Computed values

formula & symmetry & system & method & cubic anharmonic force as a percentage of the harmonic force at classical thermal displacements & % of heat-carrying phonon scattering from 4ph processes & percentage of lattice thermal conductivity from wave-like tunnelling \\
\hline
Zr3Zn3N & Fd-3m & at 600 K & DFT-r2SCAN & 21 & 13 & 13 \\
YPSe2S2 & P-1 & at 300 K & r2SCAN+rVV10 & 17 & 7 & 5 \\
ScSbO4 & P21/c & at 600 K & DFT-r2SCAN & 19 & 6 & 6 \\
HoPS4 & I41/acd & at 300 K & DFT-r2SCAN & 16 & 6 & 20 \\
CaZrO3 & Cmcm & at 300 K & DFT-r2SCAN & 14 & 12 & 6 \\
Ho2HgO4 & C2/m & at 300 K & DFT-r2SCAN & 16 & 8 & 6 \\
SmCuS2 & P21/c & at 300 K & DFT-r2SCAN & 20 & 18 & 14 \\
CsYbSe2 & P63/mmc & at 300 K & r2SCAN+rVV10 & 23 & 10 & 2 \\